Computed values

According to r2SCAN, Be replacing Ni in CaF2-type NiSi₂ (remark: not checked against measurements) has a relaxation volume of 1.5 Å³, a slope of the formation energy with tensile biaxial strain in the (001) plane of -10 meV/% and a slope of the formation energy with tensile strain under uniaxial stress along [100] of -3 meV/%.
At the DD-PBE0 on r²SCAN+rVV10 geometries level, Be-substituted rocksalt MgO (2 Be_Mg per 16-f.u. cell) (1 SQS cell, sp. gr. P1, (001) epi film fully strained on TiN) (remark: not checked against measurements) shows a calculated band gap of 7.7 eV.
At the HSE06 (partly with r²SCAN force constants) + T-matrix and Boltzmann transport level, Rh on Si's site in diamond cubic Si (space group Fd-3m) (charge +1, no free-carrier scattering) (remark: the same calculation in r2SCAN missed its lab check on dopants that give free carriers; from a small supercell, whose images affect the defect strongly) shows a lattice thermal conductivity at 300 K (1e17 defects/cm³) of 173 W/(m K), a lattice thermal conductivity at 300 K (1e18 defects/cm³) of 167 W/(m K), a lattice thermal conductivity at 300 K (1e19 defects/cm³) of 141 W/(m K), a lattice thermal conductivity at 300 K (1e20 defects/cm³) of 79.5 W/(m K) and a lattice thermal conductivity at 300 K (1e21 defects/cm³) of 27.7 W/(m K).
According to PBEsol on r²SCAN geometries, substitutional Cl on the N site at the maximum of the generalized stacking fault energy (GSFE) curve for 1/2[11̄0] slip on the (110) plane in TiN (space group #225) (remark: not checked against measurements) has a segregation energy (on the site nearest the fault plane, negative if bound) of -0.962 eV.
According to r2SCAN, Mg-substituted wurtzite ZnO (25% of all cation sites) with neighboring c-plane cation layers filled one by one (variable-cell relaxation to zero stress, Zn₃₆Mg₁₂O₄₈ supercell, single-domain state) (remark: the same calculation in r2SCAN+rVV10 missed its lab check) has a piezoelectric constant d33 of 13.2 pm/V, a piezoelectric constant d31 of -6.1 pm/V, a piezoelectric constant d15 of -11.3 pm/V and a piezoelectric constant d33,f of a clamped film (along c) of 6.78 pm/V.
According to rev-vdW-DF2, the CH(O)CHCHCHCHCH ring adsorbed on Ru(0001) has a shortest bond from adsorbate O to surface Ru of 1.97 Å, a shortest bond from adsorbate C to surface Ru of 2.16 Å, a O-C bond length within the adsorbate of 1.42 Å and a longest C-C bond length within the adsorbate of 1.52 Å.
According to LAK + Boltzmann transport, Al-terminated θ-CuAl2(110) under a thin melt-quenched Ta layer (layer of 26 atoms per nm², mean of 2 samples, cut with its top layer 1.35 Å above the next (Al) layer, termination variant 1, 163 Å² surface cell) (remark: the same calculation in r2SCAN missed its lab check on pure metals; a learned potential made the layer; so thin a layer can crystallize, which makes the result depend on the cell) has a diffuseness 1 - p of electron scattering (share of drift momentum lost, 0 if specular) of 0.925, an added resistivity times thickness per surface of a thick film (averaged over current directions) of 12.43 μΩ cm nm, an added resistivity times thickness per surface of a thick film (current along [001]) of 11.16 μΩ cm nm and an added resistivity times thickness per surface of a thick film (current along [1-10]) of 13.70 μΩ cm nm.
At the transition-state theory on rev-vdW-DF2//r²SCAN+rVV10 level, butylphosphonic acid adsorbed on bare W(110) (1.13 nm² cell) (remark: this method missed its lab check on desorption) shows a Arrhenius activation energy of molecular desorption (250 °C) of 1.71 eV, a log10 of the rate constant of molecular desorption in s⁻¹ (150 °C) of -0.9, a log10 of the rate constant of molecular desorption in s⁻¹ (250 °C) of 3.0, a log10 of the rate constant of molecular desorption in s⁻¹ (350 °C) of 5.6 and a log10 of the rate constant of molecular desorption in s⁻¹ (450 °C) of 7.5.
According to rev-vdW-DF2//r²SCAN+rVV10, a neutral Ga atom on Al's site in H-covered AlN(0001)-2×2 with N adatoms (simulation cell of area 1.00 nm²) (remark: r2SCAN+rVV10 missed its lab check) has a segregation energy from the fifth atomic layer to the top atomic layer (a covered site) (negative if favourable) of -0.39 eV, a segregation energy from the fifth atomic layer to the top atomic layer (a site that bears an adatom) (negative if favourable) of -0.21 eV and a segregation energy from the fifth atomic layer to the third atomic layer (negative if favourable) of -0.24 eV.
According to r2SCAN, a silicon–nitrogen divacancy in β-Si₃N₄ (space group #176) (N sublattice position coordinated by 3 Si atoms, mean separation 1.73 Å, total spin magnetization 0 μB (charge state -1), 1 μB (charge state -2), metastable state of the -1 defect) (remark: a lower electronic state was found; one charge is never the lowest (negative U); such barriers missed their lab check, and real ones can be far lower) has a classical capture barrier from the configuration-coordinate curves (hole capture at charge -2) of 0.11 eV and a Marcus capture barrier (hole capture at charge -2) of 0.10 eV.
At the r2SCAN level, Co on Al's site in TiAlN2 (space group I41/amd) (an ordered alloy) (remark: not checked against measurements) shows a solution energy (against bulk Co and bulk Al) of 1.93 eV.
According to rev-vdW-DF2//r²SCAN+rVV10, the reaction [C2H5O]* + Hf(MeCp)2Me(OMe) → Me* + [C2H5O]Hf(MeCp)2(OMe) (Hf(MeCp)2Me(OMe) = methoxo(methyl)bis(methylcyclopentadienyl)hafnium) at a full inhibitor layer of ethanol (bound by EtOH → C2H5O* + ½ H2; 4.7 per nm²) on clean Cu(111) (supercell area of 1.48 nm²) (remark: not checked against measurements; an unconfirmed saddle) has a transition-state energy (relative to the separated reactants) of 0.86 eV and an activation barrier (from the adsorbed state) of 1.40 eV.
According to HSE06, F at an interstitial site adjacent to F replacing O in InGaZnO₄ (space group #10) (cation-ordered phase, lowest-total-energy configuration at each defect charge) (remark: not checked against measurements) has a transition level above valence band (+2/+1) of 0.15 eV, a pressure coefficient of the transition level's height above the valence band (+2/+1) of -22 meV/GPa and a pressure coefficient of the transition level's depth below the conduction band (+2/+1) of 45 meV/GPa.
At the rev-vdW-DF2 level, the reaction SiCl3N(C(CH3)(NCH3))(CH3)* → SiCl2N(C(CH3)(NCH3))(CH3)* + Cl* on Co/Si-terminated CoSi(100) (remark: DFT didn't follow the whole path) shows a Si-Cl distance in the transition state (breaking bond) of 2.14 Å, a magnitude of the transition state's imaginary frequency (rigid slab) of 110 cm-1, a net Bader charge on the adsorbate in the transition state of -0.16 e and a zero-point correction to the forward barrier of -0.02 eV.
At the r²SCAN+rVV10 level, one H2O molecule in non-crystalline HfAl₂O₅ (at the top of the barrier in one periodic cell's bottleneck, closest contact 1.30 Å between H of the gas and O of the glass, opening centred 1.73 Å from the nearest atom of the undisturbed structure) (remark: a learned potential made the glass; for the intact gas, which may also react with the glass) shows a harmonic wavenumber of the guest with the glass held still (highest mode) of 3740 cm-1, a harmonic wavenumber of the guest with the glass held still (2nd highest mode) of 2200 cm-1, a harmonic wavenumber of the guest with the glass held still (3rd highest mode) of 1590 cm-1, a harmonic wavenumber of the guest with the glass held still (4th highest mode) of 1190 cm-1, a harmonic wavenumber of the guest with the glass held still (5th highest mode) of 920 cm-1 and a harmonic wavenumber of the guest with the glass held still (6th highest mode) of 810 cm-1.
According to r²SCAN-D4//ωB97X-D3(BJ), the gas-phase ion-pair formation e⁻ + SnEt3Cl → SnEt2Cl⁻ + C2H5⁺ + e⁻ (remark: not checked against measurements) has a thermochemical threshold energy at 0 K of 8.49 eV.
According to RPBE on r²SCAN geometries, Mn on Ti's site in TiSi2 (space group Fddd) has a magnetic moment of Mn of 0.76 μB.
At the r2SCAN level, an H atom (neighbours Ga at 1.65 Å (which has 4 O), In at 2.30 Å (6 O); nearest O at 2.25 and 2.37 Å) at interstitial H (charge -1; as H on metal; nearest metals Ga at 1.7 Å, Ga at 2.2 Å, In at 2.3 Å, In at 2.9 Å and Ga at 3.1 Å) in amorphous In-Ga oxide (In:Ga = 1:1) (remark: such values missed their lab check, which had only other elements; a learned potential made the glass; usually not the lowest form at this charge; includes a lasting rearrangement of the glass) shows a quadrupole coupling C_Q of ²H of 0.056 MHz and a field-gradient asymmetry η of 0.30.
At the transition-state theory on optB88-vdW//r²SCAN+rVV10 level, the reaction O-[C3H9Si]* + Hf(NEtMe)4 → O-Hf(NEtMe)3* + [C3H9Si]NEtMe (Hf(NEtMe)4 = tetrakis(ethylmethylamido)hafnium) at a full inhibitor layer of (dimethylamino)trimethylsilane (bound by SiMe3(NMe2) + H* → SiC3H9* + C2H7N; 2.8 per nm²) on a-SiO₂ (4.1 OH/nm²) (A = 1.45 nm², P = 10 Pa) (remark: not checked against measurements; a higher saddle may lie on the way; from a constrained structure, not a true saddle; one patch of a glass that a learned potential made; the slab has a lower form; with estimated vibrations) shows a log10 of the rate constant of the reaction from the adsorbed state in s⁻¹ (250 °C) of -17.4.
According to r2SCAN, an interstitial N₂ molecule in 5:1:6 amorphous In-Ga-Zn oxide (ratio In:Ga:Zn) (charge 0, as an N2 molecule, with N bonded to Zn at 2.42 Å, and N bonded to Zn at 2.31 Å) (remark: a learned potential made the glass) has a N-N bond length of 1.100 Å, a highest harmonic wavenumber of the defect's atoms, with the host held of 2309 cm-1 and a mean Bader charge of that N of -0.08 e.
At the ωB97M-V//PBE0-D3(BJ) level, the gas-phase reaction V(NEt2)4 + H2O → V(NEt2)3(OH) + HNEt2 (remark: not checked against measurements; the barrier from the reactants' complex may be much higher) shows an activation enthalpy at 298 K (one step, from separated reactants) of 27.2 kJ/mol, a Gibbs energy of activation at 298 K and 1 bar (one step, from separated reactants) of 81 kJ/mol, a Gibbs energy of activation at 500 K and 1 bar (one step, from separated reactants) of 115 kJ/mol and a Gibbs energy of activation at 700 K and 1 bar (one step, from separated reactants) of 149 kJ/mol.
According to PBEsol on r²SCAN geometries, Fe diffusion via vacancies in Al₃Sc (space group #221) (occupying the Al lattice site, associated with a missing Al atom) (remark: the same calculation in r2SCAN missed its lab check) has an activation energy of diffusion at a fixed vacancy concentration of 1.66 eV.
According to r2SCAN, a Ga atom (with a share of the trapped electrons; neighbours O at 1.86, 1.88 and 1.97 Å; nearest metal In at 2.59 Å; 2.98 Å from the defect) at an O vacancy holding one H (charge -1; as H on metal; the missing O was bonded to 2 In and 1 Ga; nearest metals In at 2.0 Å, In at 2.3 Å, Ga at 2.4 Å, Ga at 3.0 Å and Zn at 3.5 Å) in amorphous In-Ga-Zn oxide (In:Ga:Zn = 3:1:2) (remark: a learned potential made the glass; metals trap two of the electrons, and in HSE06 such forms are almost never as stable as charge +1) has a gain of s electrons in the atom's sphere (relative to the same atom without the defect) of 0.06.
According to LDA, wurtzite AlN with Sc on 41.7% of the cation sites, with the dopants confined to every second basal plane (stress-free, Al28Sc20N48 cell, single domain) has an elastic constant C11 of 294 GPa, an elastic constant C12 of 140 GPa, an elastic constant C13 of 141 GPa, an elastic constant C33 of 193 GPa and an elastic constant C44 of 82 GPa.